First-principles data

When NbAsSe2 (R-3m) is calculated with r2SCAN meta-GGA (remark: the magnetic order is undecided), the largest atomic moment is 0.55 μB, the magnetisation is 0.10 T, the size of the spin polarisation at Fermi level is 67 % and the lead of parallel spins over the best other order is 0.0 meV per magnetic atom.
When the (10-17) facet of YBr3 (R-3) is calculated with r2SCAN+D4, the surface energy is 0.18 J/m².
When Bi2PbO6 (P-31m) is calculated with r2SCAN meta-GGA, the density is 8.30 g/cm³, the energy above competing phases is 73 meV/atom and the cohesive energy is 3.70 eV/atom.
We ran r2SCAN meta-GGA on cubic perovskite SrLiF3 and found that its density is 4.54 g/cm³, its energy above competing phases is 43 meV/atom and its cohesive energy is 4.97 eV/atom.
When Si:Ga,P grown at 1200 °C with [Ga] = 10^19.7 cm⁻³ and [P] = 10^19.3 cm⁻³ is calculated with our DFT code (r2SCAN), the log10 of the holes per cm³ is 19.48, the log10 of the solubility per cm³ is 20.53 and the supersaturation is -0.253 eV.
We ran HSE06 hybrid DFT on Al2TlPS2 (P-4m2) and found that its theoretical least direct gap is 2.38 eV.
We ran r2SCAN+rVV10 on Bi2YCs3 (Ibam) and found that its density is 4.89 g/cm³, its energy above competing phases is 10 meV/atom and its cohesive energy is 2.69 eV/atom.
We ran our DFT code (PBE) on Au3Pd on Re/Ir(111) at 90 °C and +0.8% strain and found that its d-band centre is -3.98 eV, its lowest exchange energy with the second layer is 0.85 eV, its M-CO stretch of atop CO is 399 cm⁻¹ and its CO coverage is 0.25 ML.
When WSe2: monolayer WSe2 with 2 O and 1 H added, and 1 Se removed, structure e1ad35 is calculated with our DFT code (PBEsol), the energy from the start is 0.12 eV.
We ran r2SCAN meta-GGA on IrOsThSi2 (P4/nmm) and found that its theoretical band gap is 0.00 eV.
When ZnCu2Pt3 (Immm) is calculated with r2SCAN meta-GGA, the formation energy is -0.33 eV per atom.
When the (0001) facet of Cd2OCl2 (P-3m1) is calculated with r2SCAN+rVV10, the surface energy is 0.12 J/m².
Measurements on NiBe (Pm-3m) find a density of 6.252 g/cm³ (X-ray density). We ran DFT (PBE) on NiBe (Pm-3m) and found that its density is 6.31 g/cm³, its energy above competing phases is -148 meV/atom, its cohesive energy is 4.71 eV/atom and its states at Fermi level is 0.54 per eV per atom.
We ran VASP (PBE) on the Cu film deposited at 2 ML/s on the Rh(100) substrate held at 400 K and found that its descent barrier is 0.402 eV, its log10 of the islands per cm² is 12.75, its seed left bare at 1 ML is 7.11 % and its atoms swapped into the seed is 0.0 %.
We ran r2SCAN meta-GGA on InCu4Zr (F-43m) and found that its volume is 14.5 Å³ per atom.
When the (0001) facet of InZr2N (P63/mmc) is calculated with r2SCAN+rVV10, the surface energy is 2.07 J/m².
We ran r2SCAN meta-GGA on the (1 0 3) facet of Mg2BaSi2 (I4/mmm) (remark: on (103), nearest to Mg and Si) and found that its barrier to splitting gaseous NH3 in r2SCAN is 0.03 eV, its barrier to splitting adsorbed NH3 in r2SCAN is 0.90 eV, its transition-state energy for splitting NH3 in r2SCAN is 0.03 eV and its energy of NH3's fragments side by side in r2SCAN is -1.02 eV.
When the (1 0 1) facet of B19 IrW is calculated with r2SCAN meta-GGA, the work function is 4.60 eV.
We ran HSE06 hybrid DFT on Os6Mg15As2H36 (Imm2) and found that its theoretical band gap is 3.22 eV.
We ran r2SCAN+rVV10 on the (01-12) facet of TaNa3I2F6 (P-3) (terminated at a different atomic plane) (remark: may be polar) and found that its surface energy is 0.65 J/m².
We ran r2SCAN meta-GGA on Cs3MgICl4 (I4/mcm) and found that its electronic permittivity by r2SCAN is 2.59.
When monoclinic NbAlO4 (C2/m) is calculated with r2SCAN meta-GGA, the volume is 11.8 Å³ per atom.
We ran DFT (PBEsol) on CoSi2 on Si, type B, 1/3 P in plane 2, doped to 3 × 10²⁰ cm⁻³ and found that its work of separation is 3.02 J/m² and its Fermi level's depth in the slab's own bands is 0.00 eV.
Experiment gives SnNa2F6 (tetragonal) a density of 3.64 g/cm³. We ran r2SCAN meta-GGA on SnNa2F6 (P42/mnm) and found that its density is 3.61 g/cm³, its energy above competing phases is -61 meV/atom and its cohesive energy is 4.13 eV/atom.